Simulation summary

We ran GGA-PBEsol on nickel copper carbide (Ni6Cu2C) (Fm-3m) and found that its lowest zone-center optical phonon frequency (negative if imaginary) is 122.2 cm⁻¹, its λ_ep is 0.047 and its mean free path l_e of conduction electrons at room temperature is 30.14 nm.

We ran HSE06 hybrid DFT on the Ni-Al compound NiAl2 (Immm) and found that its calculated energy gap is 0.00 eV.

When V2Ru3In (P4/mmm) is calculated with GGA-PBEsol, the cell volume per atom is 14.2 A^3/atom.

We ran HSE12s on Cd3PbSn2Se4Te2 (C2) (remark: doubtful: the cell and its end members may not have kept one structure) and found that its alloy formation enthalpy from the Immm parent compounds Pb2SnSe2Te and Cd2SnSe2Te is 4.667 meV atom⁻¹.

When M'-LuTaO4 is calculated with GGA-PBEsol, the Hill shear modulus is 70.92 GPa, the Hill Young's modulus E_H is 183.4 GPa, the maximum zone-centre phonon frequency ω_max of the modelled cell is 806.8 cm⁻¹, the VRH Poisson's ratio is 0.293, the longitudinal wave velocity of the polycrystalline aggregate is 4.961 km s⁻¹ and the v_t (polycrystal) is 2.683 km s⁻¹.

We ran HSE06 hybrid DFT on the Ba-Cd-Pt-Al compound BaCdPt2Al (I-4m2) (remark: without LO-TO splitting) and found that its highest Γ-point phonon frequency is 214 cm⁻¹.

We ran HSE06 hybrid DFT on ordered Sn0.25Ge0.125Si0.625 (R3m) and found that its calculated energy gap is 0.58 eV.

We ran GGA-PBEsol on lanthanum palladium phosphide (LaPdP) (P-6m2) and found that its Debye characteristic temperature from elastic data is 313.3 K.

We ran HISS on hafnium lead arsenide (Hf2PbAs3) (P-4m2) and found that its electronic DOS in a window of about ±0.4 eV centered on the Fermi energy is 0.346 states/eV per atom.

We ran r2SCAN+D3(BJ) on bismuth rhodium iodide (BiRhI6) (C2) (remark: without LO-TO splitting) and found that its highest Γ-point phonon frequency is 199 cm⁻¹.

When BaSrTaNbO7 (P1) is calculated with MACE-MPA-0+D3(BJ) (machine-learned potential) (remark: doubtful: it relaxed to a cell whose proportions differ from the given one's by over 8%), the Hill shear modulus is 19.14 GPa, the Hill Young's modulus E_H is 51.69 GPa, the maximum zone-centre phonon frequency ω_max of the modelled cell is 853.4 cm⁻¹, the alloy formation enthalpy from the Cm parent compounds Sr2TaNbO7 and Ba2TaNbO7 is 8.299 meV atom⁻¹, the VRH Poisson's ratio is 0.350 and the longitudinal wave velocity of the polycrystalline aggregate is 4.183 km s⁻¹.

When L12 Mn3Ge (Pm-3m) (-2% biaxial strain in the (001) plane) is calculated with HSE06 hybrid DFT (remark: doubtful; without LO-TO splitting), the highest Γ-point phonon frequency is 229 cm⁻¹.